* monoclinic Cu₃InP₂O₈ in C2/m: HSE density ρ 5.068 g/cc, ⟨dNN⟩ 1.666 Å, lattice parameter a 8.360 Å, unit-cell parameter b 5.590 Å, c lattice constant 6.978 Å, lattice angle β of the conventional cell 95.39 degrees
* monoclinic Zr₃Ti₅Cd₄Au₄ in Pm: r²SCAN density ρ 9.589 g/cc, ⟨dNN⟩ 2.827 Å, lattice parameter a 6.391 Å, unit-cell parameter b 3.328 Å, c lattice constant 14.25 Å, lattice angle β of the conventional cell 90.13 degrees
* orthorhombic Ta₂RuCoNi₄ in Cmmm: r²SCAN density ρ 12.70 g/cc, ⟨dNN⟩ 2.554 Å, lattice parameter a 7.268 Å, unit-cell parameter b 7.534 Å, c lattice constant 3.615 Å, average distance from Co to its 12 nearest neighbors 2.578 Å
* orthorhombic ordered Al₀.₂₅In₀.₇₅O in Amm2: r²SCAN density ρ 5.382 g/cc, ⟨dNN⟩ 2.010 Å, lattice parameter a 5.370 Å, unit-cell parameter b 5.361 Å, c lattice constant 9.332 Å, average distance from In to its 4 nearest neighbors 2.214 Å
* HfTa4C4 in I4/m: r²SCAN density ρ 14.00 g/cc, ⟨dNN⟩ 2.134 Å, lattice parameter a 7.122 Å, c lattice constant 4.444 Å, average distance from C to its 6 nearest neighbors 2.224 Å
* InGa2Al3P6 in R3: r²SCAN density ρ 3.404 g/cc, ⟨dNN⟩ 2.377 Å, lattice parameter a 6.763 Å, c lattice constant 19.25 Å, average distance from P to its 4 nearest neighbors 2.398 Å
* monoclinic Rb₂TeBrCl₃I₂ in Cm: r²SCAN density ρ 3.681 g/cc, ⟨dNN⟩ 2.853 Å, lattice parameter a 10.75 Å, unit-cell parameter b 11.14 Å, c lattice constant 7.696 Å, lattice angle β of the conventional cell 133.7 degrees
* triclinic SrAs₂Se₃S in P1: r²SCAN density ρ 4.151 g/cc, ⟨dNN⟩ 2.418 Å, lattice parameter a 5.776 Å, unit-cell parameter b 6.132 Å, c lattice constant 6.267 Å, ⟨dNN⟩ for S 2.193 Å
* monoclinic Ni₂AlSi₂Ge in P2₁: r²SCAN density ρ 5.663 g/cc, ⟨dNN⟩ 2.382 Å, lattice parameter a 5.541 Å, unit-cell parameter b 5.538 Å, c lattice constant 5.909 Å, lattice angle β of the conventional cell 117.9 degrees
* orthorhombic NiPd₇Cu₂ in Amm2: GGA-PBEsol density ρ 11.37 g/cc, ⟨dNN⟩ 2.631 Å, lattice parameter a 3.826 Å, unit-cell parameter b 3.825 Å, c lattice constant 18.57 Å, average distance from Pd to its 12 nearest neighbors 2.690 Å
* monoclinic NbCrB₈ in C2/m: r²SCAN density ρ 4.638 g/cc, ⟨dNN⟩ 1.861 Å, lattice parameter a 5.767 Å, unit-cell parameter b 5.688 Å, c lattice constant 5.761 Å, lattice angle β of the conventional cell 118.8 degrees
* Zr3MnIn6 in Pm: r²SCAN density ρ 7.815 g/cc, ⟨dNN⟩ 2.979 Å, lattice parameter a 6.905 Å, unit-cell parameter b 4.428 Å, c lattice constant 7.073 Å, lattice angle β of the conventional cell 91.33 degrees
* Cu2AgTaSSe3 in Cm: r²SCAN density ρ 5.818 g/cc, ⟨dNN⟩ 2.390 Å, lattice parameter a 8.082 Å, unit-cell parameter b 7.947 Å, c lattice constant 6.089 Å, lattice angle β of the conventional cell 91.69 degrees
* CsRb3RhO4 in Cm: HSE density ρ 4.539 g/cc, ⟨dNN⟩ 2.332 Å, lattice parameter a 9.789 Å, unit-cell parameter b 6.569 Å, c lattice constant 6.624 Å, lattice angle β of the conventional cell 107.2 degrees
* tetragonal Ag₂MnSiS₄ in I4̄2m: HSE density ρ 4.070 g/cc, ⟨dNN⟩ 2.285 Å, lattice parameter a 5.461 Å, c lattice constant 11.69 Å, average distance from Ag to its 4 nearest neighbors 2.560 Å
* SrCaW2O8 in P2: GGA-PBEsol density ρ 6.537 g/cc, ⟨dNN⟩ 1.930 Å, lattice parameter a 5.251 Å, unit-cell parameter b 5.737 Å, c lattice constant 5.277 Å, lattice angle β of the conventional cell 95.05 degrees